Calculated properties

At the DFT-LDA level, Mg3CdTe4 [P-4m2] shows a V/N of 33.0 Å^3/atom.
At the r2SCAN+D3(BJ)-ATM level, Cu2AgZn [P4/mmm] shows a DOS within ~0.2 eV of EF of 0.268 states/eV per atom and an average vF of 10.95 10⁵ m/s.
According to DFT (PBEsol), Al4NP2As [R3m] (on the lattice of Ga4NP2As) has a lowest q = 0 optical phonon frequency ν_opt (minus sign if imaginary) of 67.22 cm^-1.
At the r2SCAN meta-GGA level, tetragonal In₂SnS [I4̄2d] shows a volumetric mass density of 5.078 g/cm3, an average nearest-neighbor distance of 2.696 Å, a length of lattice vector a of 6.236 Å, a c-axis lattice parameter of 12.79 Å and a S-site bond length averaged over the 4 nearest neighbours of 2.667 Å.